Ca6O2SiSn [P4/mmm] by GGA-PBEsol → volume 21.1 Å³/atom
Cu3AgAl3 [P1], P1 order with 42% unlike pairs by EAM (force field) → volume 15.0 Å³/atom
Ta3Co2 [I4/mmm] by r²SCAN → volume 14.9 Å³/atom
Mo2Ta2W3 [R-3m], +1% biaxial strain parallel to (0001) by r²SCAN → volume 16.5 Å³/atom
C2S5SeTl4 [C2] by PET-MAD-S 1.6 (machine-learned potential) → volume 25.8 Å³/atom
AlAs4B2In [I-42m] by MACE-MPA-0 (machine-learned potential) → volume 19.6 Å³/atom
Be2BO3H [R-3c], -3% biaxial strain in the (0001) plane by HSE → volume 9.2 Å³/atom
BiCl4Cu2S2Sb [Amm2] by GGA-PBEsol → volume 20.9 Å³/atom